First-principles data

With r2SCAN, we obtain for PtAuTiMg (F-43m) a density of electronic states g(E) within roughly 0.2 eV on either side of the Fermi level of 0.705 states/eV per atom, a Fermi velocity averaged over the Fermi surface of 4.521 10⁵ m/s, an isotropically averaged Drude plasma energy of 5.028 eV and an orientationally averaged ρλ figure of merit of 9.746 10⁻¹⁶ Ω m². With HSE06, we obtain for CuIrSr2 (R3m) a density of electronic states g(E) within roughly 0.2 eV on either side of the Fermi level of 0.528 states/eV per atom and a Fermi velocity averaged over the Fermi surface of 2.501 10⁵ m/s. With HISS, we obtain for YAuP (P-6m2) a density of electronic states g(E) within roughly 0.2 eV on either side of the Fermi level of 0.394 states/eV per atom, a Fermi velocity averaged over the Fermi surface of 5.588 10⁵ m/s, a Voigt–Reuss–Hill shear modulus of 51.37 GPa, an E_VRH of 134.2 GPa, an elastic stiffness coefficient c11 of 209.4 GPa and an elastic stiffness coefficient c12 of 128.1 GPa. With r2SCAN+rVV10, we obtain for TaW3Ru2 (Cmmm) a density of electronic states g(E) within roughly 0.2 eV on either side of the Fermi level of 0.972 states/eV per atom.